Computed values

[r2SCAN] LuRhGe (space group Pnma): electrons per atom (filled shells, Lu 5d) = 2.1, band centre from the Fermi level (filled shells, Lu 5d) = -2.88 eV, electrons per atom (filled shells, Lu 4f) = 14, band centre from the Fermi level (filled shells, Lu 4f) = -4.81 eV, electrons per atom (filled shells, Rh 4d) = 8.3, band centre from the Fermi level (filled shells, Rh 4d) = -2.81 eV
[HSE06] C11H11ClFeSi (space group Cc): calculated band gap = 5.0 eV
[r2SCAN+U] CaCuMg6O8 (space group P4/mmm): net moment = 0.1 μB/atom
[r2SCAN] WMnIr2 (space group P4/mmm) (remark: metallic, and in good metals electrons carry most of the heat): bulk over shear modulus = 1.62, longitudinal sound speed = 5.29 km/s, transverse sound speed = 3.08 km/s, mean sound speed = 3.41 km/s, Debye temperature = 421 K, minimum lattice thermal conductivity = 1.1 W/(m K)
[r2SCAN + spin-orbit coupling] BaYGa3O7 (space group Cmm2): r2SCAN gap with the coupling = 3.96 eV
[r2SCAN] Y3RhSn3 (space group C2/m): mean Bader charge (Y) = 1.60 e, mean Bader charge (Rh) = -1.43 e, mean Bader charge (Sn) = -1.12 e
[r2SCAN] TiRhAs (space group Pnma): electrons per atom (filled shells, Ti 3d) = 2.9, band centre from the Fermi level (filled shells, Ti 3d) = -2.14 eV, electrons per atom (filled shells, Rh 4d) = 8.3, band centre from the Fermi level (filled shells, Rh 4d) = -3.14 eV, electrons per atom (filled shells, As 4s) = 1.5, band centre from the Fermi level (filled shells, As 4s) = -12.63 eV
[r2SCAN] SrCa4Zn5 (space group P4/mmm): elastic constant (C11) = 56.6 GPa, elastic constant (C12) = 23.6 GPa, elastic constant (C13) = 23.5 GPa, elastic constant (C33) = 57.2 GPa, elastic constant (C44) = 29.8 GPa, elastic constant (C66) = 31.9 GPa
[r2SCAN] LaNiCuSn2 (space group P4/nmm): unscreened plasma energy of free electrons = 4.75 eV, least unscreened plasma energy over polarisations = 3.96 eV, lowest plasmon = 13.68 eV, sunlight absorbed by an opaque piece = 46 %, daylight through a 10 nm film = 33 %, width of hyperbolic range = 0.00 eV
[r2SCAN] KTl3(CO3)4 (space group R32): energy of formation = -1.2 eV/atom
[r2SCAN+rVV10] Cs2BeBr4 (space group P21/m): distance to the next valence band = 0.01 eV
[r2SCAN] YMo3B7 (space group Pnma): colour CIELAB (L*) = 77, colour CIELAB (a*) = 1, colour CIELAB (b*) = 1, colour CIELAB (C*) = 2